Simulation summary

Compound	Space group	Case	Functional	Remark	Result
TiIr5	Cmmm	neutral Ir vacancy (site 3 of 3), 36-atom cell	DFT-r2SCAN	-	electronic DOS in a window of about ±0.4 eV centered on the Fermi energy 0.787 states/eV per atom
1T-niobium(IV) sulfide	P-3m1	Ge(S), 1 in 18	DFT (LDA)	-	electronic DOS in a window of about ±0.4 eV centered on the Fermi energy 0.527 states/eV per atom
hexagonal Cr3Hf2Si	P63/mmc	Y(Hf), 8.33% Y	DFT-r2SCAN	-	electronic DOS in a window of about ±0.4 eV centered on the Fermi energy 0.904 states/eV per atom
In3NSb2	I-4m2	-	DFT-r2SCAN	-	electronic DOS in a window of about ±0.4 eV centered on the Fermi energy 0.219 states/eV per atom
orthorhombic Al3PtRu2	Cmmm	-	r2SCAN+SOC	-	electronic DOS in a window of about ±0.4 eV centered on the Fermi energy 0.323 states/eV per atom
tetragonal In5CoLa	P4/mmm	Mn(Co), 1 in 4	DFT-HSE06	-	electronic DOS in a window of about ±0.4 eV centered on the Fermi energy 0.395 states/eV per atom; DOS spin polarization near EF -2.01 %; net μ_spin per cell 7.806 μB; largest atomic spin magnetic moment 4.066 μB
L12 GaFe3	-	Zr(Ga), 1 in 8	DFT (LDA)	-	electronic DOS in a window of about ±0.4 eV centered on the Fermi energy 0.942 states/eV per atom; DOS spin polarization near EF -24.59 %; net μ_spin per cell 51.03 μB; largest atomic spin magnetic moment 2.178 μB
PdZn7	Fm-3m	neutral Zn vacancy (next to 2 Pd and 10 Zn), 32-atom cell	DFT-r2SCAN	-	electronic DOS in a window of about ±0.4 eV centered on the Fermi energy 0.231 states/eV per atom
hexagonal Ti3C2As	P63/mmc	-	DFT (LDA)	-	electronic DOS in a window of about ±0.4 eV centered on the Fermi energy 0.439 states/eV per atom
monoclinic Zn5Au2Ir	C2/m	neutral V(Zn) (next to 4 Ir and 8 Zn), 32-atom cell	vdW-DF2	-	electronic DOS in a window of about ±0.4 eV centered on the Fermi energy 0.274 states/eV per atom
monoclinic NbHf4CN4	Cm	neutral V(N) (site 4 of 4), 30-atom cell	DFT-r2SCAN	-	electronic DOS in a window of about ±0.4 eV centered on the Fermi energy 0.316 states/eV per atom
rhombohedral Pt4Th3	R-3	-	DFT-HSE06	-	electronic DOS in a window of about ±0.4 eV centered on the Fermi energy 0.482 states/eV per atom
tetragonal Ni4Si	I4/m	Zn(Ni), 4.17% Zn	DFT-PBEsol	-	electronic DOS in a window of about ±0.4 eV centered on the Fermi energy 1.054 states/eV per atom
cubic FeCo2Si	Fm-3m	Pt(Fe), 12.5% Pt	r2SCAN+rVV10	-	electronic DOS in a window of about ±0.4 eV centered on the Fermi energy 0.334 states/eV per atom; DOS spin polarization near EF -13.07 %; net μ_spin per cell 44.13 μB; largest atomic spin magnetic moment 3.123 μB
tetragonal NiCo2	I41/amd	-	EV93	-	electronic DOS in a window of about ±0.4 eV centered on the Fermi energy 1.017 states/eV per atom; DOS spin polarization near EF -71.63 %; largest atomic spin magnetic moment 1.762 μB
Zr4NbCN4	R3m	neutral N vacancy (site 2 of 4), 30-atom cell	DFT-PBEsol	doubtful: it relaxed to a cell whose proportions differ from the given one's by over 8%	electronic DOS in a window of about ±0.4 eV centered on the Fermi energy 0.357 states/eV per atom